Calculated properties

crystal, system, method, remark, Rh 3d5/2 core-electron binding energy (CEBE) from EF on a scale anchored to one measured line [eV], binding energy offset of the rhodium 3d5/2 photoemission peak from the substrate's own peak [eV]
bare Rh(111), "surface Rh atom (bonded to 9 Rh, and to Al of the adsorbate; level with the adsorbate-free surface's top heavy atom) beside intact adsorbed AlMe2Cl, coverage 1.01 per nm²", RPBE ΔSCF on r2SCAN+rVV10 geometries, "its lab check passed, but had no case like this; partly dissociated, with a bond stretched by over 18%; at best metastable, as a reacted form is lower", 306.81, -0.41